Simulation summary

compound, case, method, remark, "relative polar displacement (film center/bulk, along P_bulk) [%]", in-plane polar displacement of cations relative to anions at the film centre (magnitude) [Å], "polar displacement of cations relative to anions at the film center, toward the positive surface [Å]"
"freestanding (101)-oriented ZrO2 thin film 8 cation layers thick, cut from the ferroelectric orthorhombic Pca2_1 phase", "polar axis along c, 5 H2O adsorbed on each surface per 37 Å² cell", r²SCAN+rVV10, not checked against measurements; it may have no barrier to the lower form; only metastable, 44, 0.128, 0.056